Calculated properties

With PET-OMAD-S (machine-learned potential), we obtain for BaMgLi2V2O8 [P-3] (remark: without LO-TO splitting) a highest-frequency Γ mode without LO–TO splitting of 864 cm⁻¹.
Calculations on LaScPt2Zn [I-4m2] (-1.5% biaxial strain in the (001) plane) with HSE (remark: without LO-TO splitting) yield a highest-frequency Γ mode without LO–TO splitting of 248 cm⁻¹.
Calculations on BaMgPO4F [C2/c] with r²SCAN (remark: without LO-TO splitting) yield a highest-frequency Γ mode without LO–TO splitting of 1027 cm⁻¹.
With r²SCAN, we obtain for ordered Sn0.6Si0.3Ge0.1 [R3m] (-1% uniaxial strain along [11-20]) (remark: without LO-TO splitting) a highest-frequency Γ mode without LO–TO splitting of 364 cm⁻¹.
Calculations on Ta3NbAs4O4 [P1] with r²SCAN (remark: without LO-TO splitting) yield a highest-frequency Γ mode without LO–TO splitting of 648 cm⁻¹.
With GGA-PBEsol, we obtain for TaAl [Cmcm] (remark: without LO-TO splitting) a highest-frequency Γ mode without LO–TO splitting of 406 cm⁻¹.
Calculations on Ir4Cu3 [R3] with SevenNet-0 (machine-learned potential) (remark: without LO-TO splitting) yield a highest-frequency Γ mode without LO–TO splitting of 202 cm⁻¹.
Calculations on TiPtCu [P4/nmm] with HSE (remark: without LO-TO splitting) yield a highest-frequency Γ mode without LO–TO splitting of 279 cm⁻¹.
Calculations on Cu3P [P6322] with GGA-PBEsol (remark: without LO-TO splitting) yield a highest-frequency Γ mode without LO–TO splitting of 358 cm⁻¹.
Calculations on Sc2GaN3 [Immm] with GGA-PBEsol (remark: without LO-TO splitting) yield a highest-frequency Γ mode without LO–TO splitting of 595 cm⁻¹.
With PET-OMAD-S (machine-learned potential), we obtain for WTa2Pt [P4/mmm] (remark: without LO-TO splitting) a highest-frequency Γ mode without LO–TO splitting of 184 cm⁻¹.
Calculations on ordered AlAs0.5Sb0.5 [Pmn21] (at 1.5 GPa) with GGA-PBEsol (remark: without LO-TO splitting) yield a highest-frequency Γ mode without LO–TO splitting of 362 cm⁻¹.